Simulation summary

crystal  system  theory  remark  result
gas-phase reaction SeH(OMe) → SeH2 + HCHO  -  PBE0-D3(BJ)  not checked against measurements  ΔH_rxn at 298 K -9.7 kJ/mol; molar reaction entropy Δ_rS_m at 298 K and 1 bar 138 J/(mol K)
gas-phase reaction SiH2(NEt2)2 + HF → SiHF(NEt2)2 + H2  -  ωB97M-V//PBE0-D3(BJ)  -  ΔH_rxn at 298 K -150.4 kJ/mol; Gibbs free energy change of the reaction at 298 K and 1 bar -141 kJ/mol; Gibbs free energy change of the reaction at 500 K and 1 bar -135 kJ/mol; Gibbs free energy change of the reaction at 700 K and 1 bar -130 kJ/mol
gas-phase reaction RhF6 → RhF4 + F2  -  ωB97M(2)//PBE0-D3(BJ)  not checked against measurements  Δ_rH(298 K) 198.3 kJ/mol
gas-phase reaction Ru(cymene)(chd) → Ru(cymene) + chd  chd: 1,3-cyclohexadiene, cymene: p-cymene  ωB97M-V//PBE0-D3(BJ)  not checked against measurements; unsure, as CCSD(T) disagrees  Δ_rH(298 K) 343.7 kJ/mol
gas-phase reaction Cu(iPr-amd) → CuH + CH3CH(CH3)NC(CH3)NC(CH3)CH3  iPr-amd: N,N'-diisopropylacetamidinate  CCSD(T)//PBE0-D3(BJ)  not checked against measurements  Δ_rH(298 K) 149.2 kJ/mol
the gas-phase reaction HfI4 + Si(OH)(CH3)(OSiH3)2 → Hf(OSi(CH3)(OSiH3)2)I3 + HI  second reactant: a molecular model of a silanol beside a methyl; surface modeled: a low-k organosilicate  ωB97M-V//ωB97X-D3(BJ)  not checked against measurements  Δ_rH(298 K) -46.8 kJ/mol; ΔG_r at 1 bar and 100 °C -31.5 kJ/mol; ΔG_r at 1 bar and 200 °C -27.3 kJ/mol; ΔG_r at 1 bar and 300 °C -23.0 kJ/mol; ΔG_r at 1 bar and 400 °C -18.9 kJ/mol
the gas-phase silylation ScCl3 + SiH4 → Sc(SiH3)Cl2 + HCl  -  ωB97M-V//ωB97X-D3(BJ)  not checked against measurements  Δ_rH(298 K) 220.8 kJ/mol; ΔG_r at 1 bar and 100 °C 211.1 kJ/mol; ΔG_r at 1 bar and 200 °C 208.8 kJ/mol; ΔG_r at 1 bar and 300 °C 206.3 kJ/mol; ΔG_r at 1 bar and 400 °C 203.8 kJ/mol
gas-phase protolysis Si(CH3)3(N(CH3)2) + HI → SiI(CH3)3 + HN(CH3)2  -  ωB97M-V//ωB97X-D3(BJ)  -  Δ_rH(298 K) -37.4 kJ/mol; ΔG_r at 1 bar and 100 °C -43.1 kJ/mol; ΔG_r at 1 bar and 200 °C -44.9 kJ/mol; ΔG_r at 1 bar and 300 °C -46.7 kJ/mol; ΔG_r at 1 bar and 400 °C -48.4 kJ/mol
gas-phase reaction Pt(CH3)2(CO)2 → Pt(CH3)2(CO) + CO  -  PBE0-D3(BJ)  not checked against measurements  Δ_rH(298 K) 152.1 kJ/mol; ΔrS at 298 K, 1 bar 154 J/(mol K)
gas-phase reaction SiI2(CH3)2 → SiI(CH3)2 + I  -  CCSD(T)//PBE0-D3(BJ)  -  Δ_rH(298 K) 317.6 kJ/mol
the gas-phase reaction TaH3Cp2 → TaHCp2 + H2  -  ωB97M(2)//PBE0-D3(BJ)  not checked against measurements  Δ_rH(298 K) 140.0 kJ/mol
the gas-phase reaction HfCp(NMe2)3 → HfCpH(NMe2)2 + MeN=CH2  -  CCSD(T)//PBE0-D3(BJ)  not checked against measurements  ΔH_rxn at 298 K 181.6 kJ/mol